Calculated properties

Within DFT-PBE, MoNbTa2C3 [Pm] (remark: doubtful: it includes the strain energy of another functional's geometry) is found to have an energy relative to the composition-weighted average of Ta2Nb2C3 and Ta2Mo2C3 in their R3m forms of -7.981 meV atom⁻¹.